Calculations on Ag substituting for Pb in beta-PbO (space group Pbcm) (1 in 16) with HSE06@PBE yield a theoretical widest gap in the density of states around EF of 1.654 eV, a theoretical energy of the lowest unoccupied state relative to the highest occupied state of 1.091 eV, a net spin magnetisation per cell of 0.998 μ_B and a highest spin magnetic moment among all atomic sites of 0.320 μ_B. Experiment gives undoped PbO (β-PbO massicot, orthorhombic, Pbcm) a band gap of 2.7 eV.
With r²SCAN, we obtain for silicon-II a DOS within ~0.4 eV of EF of 0.335 states/eV per atom.
With GGA-PBE, we obtain for alpha-tin a lattice parameter a of 6.636 Å, a calculated density of 5.397 g/cm^3, a mean NN distance of 2.873 Å and a d_min (non-H atoms only) of 2.873 Å. In experiments on it, a = 6.491 Å (α, diamond, 298 K) and the density is 5.75 g/cm³ (grey, diamond, 298 K).
Calculations on a Hg_{Al} center (next to 3 Al and 3 Mg) in Al2Mg2Ba (space group Cm) (site fraction 1/12) with GGA-PBE yield a lattice parameter a of 13.59 Å, a lattice constant b of 4.521 Å, a cell length c of 10.27 Å, an average distance from the dopant site to its 6 nearest neighbors of 2.908 Å and a lattice volume change on a per-atom basis of 0.450 %.
Calculations on the Pb2TeS (11-20) surface (space group R-3m) (thickness t = 4.4 Å) with LDA yield an electron affinity χ of 3.62 eV.
With GGA-PBE, we obtain for the Sn3CGe2 (11-20) surface (space group P3m1) (thickness t = 8.1 Å) an E_vac − E_VBM of 4.31 eV.
Calculations on the (11-20) surface of Sn4GeSeTe4 (space group R3m) (8.7 Å film) with WC yield an electron affinity χ of 3.93 eV.
Calculations on the AuCoSi2 (100) surface (space group Pmn21) (thickness t = 3.5 Å) with r²SCAN yield a work function φ of 4.78 eV.
Calculations on the Al4P3As (010) surface (space group Cm) (thickness t = 5.9 Å) with r²SCAN yield an electron affinity χ of 5.04 eV.
With GGA-PBE, we obtain for a neutral C_{i} center in AlZr2 (space group I4/mcm) (24-atom simulation cell) a DOS within ~0.4 eV of EF of 0.982 states/eV per atom.
With PBE+D3(BJ), we obtain for an ultrathin sheet of WS2 (tungsten disulfide) (space group P63/mmc) (1L) an energy of cleavage of 0.55 J m⁻².
Calculations on the rock salt germanium carbide (001) surface (thickness t = 6.5 Å) with GGA-PBEsol yield a surface energy γ of 0.93 J m⁻².
Calculations on the L12 Ni3Pt (111) surface (space group Pm-3m) (thickness t = 8.4 Å) with GGA-PBE yield a surface energy γ of 1.76 J m⁻².
With GGA-PBEsol, we obtain for a Cd_{In} center in CuInSe2 (copper indium diselenide) (space group P3m1) ((0001) biaxial strain ε∥ = +1% (ordered-cell indexing), 25% Cd) a lattice parameter a of 4.108 Å, a cell length c of 6.706 Å, an average distance from the dopant site to its 4 nearest neighbors of 2.647 Å and a lattice volume change on a per-atom basis of 0.379 %.
Calculations on GaScO3 (space group R3c) with AM05 yield a formation energy referenced to the R-3c phases of Sc2O3 and Ga2O3 of 30.72 meV/atom.
With LDA, we obtain for a substitutional vanadium impurity at the molybdenum site (site 2 of 2) in MoN (molybdenum mononitride) (space group P63/mmc) (site fraction 1/16) a substitution energy of -1.36 eV.